formula & space group & theory & energy of formation [eV/atom] \\
\hline
trigonal NpScYO6 & P-31c & r2SCAN & -3.50 \\
orthorhombic ZnNb4C2 & Cmcm & r2SCAN & -0.51 \\
orthorhombic In3ZnLa8 & Cmc2_1 & r2SCAN & -0.43 \\
trigonal SnHgTeO6 & P-31c & r2SCAN & -1.16 \\
Fr2NpO2Br4 & P21/c & r2SCAN+rVV10 & -2.16 \\
monoclinic Sn2AuAg & P2_1/m & r2SCAN & 0.02 \\
monoclinic Ga5Zn2Sr5 & C2/m & r2SCAN & -0.35 \\
hexagonal AlAuNb & P6_3/mmc & r2SCAN & -0.32 \\
tetragonal SnRuMn2 & I-4m2 & r2SCAN & -0.20 \\
NiSeO4 & Pmn21 & r2SCAN+U & -0.93 \\
monoclinic V2CoTe6 & C2/m & r2SCAN+rVV10 & -0.34 \\
monoclinic MgCaGe2S6 & C2/c & r2SCAN & -1.00 \\
monoclinic Ra2CuO6H6 & P2_1/c & r2SCAN+U & -1.64 \\
rhombohedral ZnRu4Zr3 & R-3m & r2SCAN & -0.58 \\
monoclinic CeBaI2Br2 & C2/c & r2SCAN+U & -2.09 \\
hexagonal CoMn3Nb2 & P6_3/mmc & r2SCAN & -0.08 \\
orthorhombic Au2BaSi2 & Fddd & r2SCAN & -0.49 \\
triclinic C34H22N4O8 & P-1 & r2SCAN+rVV10 & -0.23 \\
monoclinic PaEr2K2S6 & C2/m & r2SCAN+rVV10 & -2.11 \\
Rb2PuSnSe4 & P2/m & r2SCAN+rVV10 & -1.32 \\
monoclinic Ni3Rb8O8 & C2/m & r2SCAN+U & -1.25 \\
tetragonal AcSeI & P4/nmm & r2SCAN+rVV10 & -2.09 \\
tetragonal GaGe4V20S40 & I-4 & r2SCAN & -1.06 \\
trigonal TiMnTe4 & P-3m1 & r2SCAN+rVV10 & -0.61 \\
monoclinic Sn4IrRh2 & C2/m & r2SCAN & -0.36 \\
NbV2Sn & Ama2 & r2SCAN & -0.13 \\
cubic NaAsF6 & Fm-3m & r2SCAN & -2.57 \\
tetragonal Al2Co2Y & I4/mmm & r2SCAN & -0.33 \\
tetragonal SnIr4Sc5 & P4/mmm & r2SCAN & -1.02 \\
orthorhombic RuVAs & Pnma & r2SCAN & -0.45 \\
orthorhombic C4H4N4O2 & Pccn & r2SCAN+rVV10 & -0.11 \\
orthorhombic Sc4Y5 & Fmmm & r2SCAN & 0.10 \\